Crystal, Symmetry, Theory, Result
CoZrF₇ (cobalt zirconium fluoride), Cmcm, r2SCAN, calculated band-gap energy 1.6 eV
GdMn3B2, P6/mmm, r2SCAN, heat of formation -0.3 eV/atom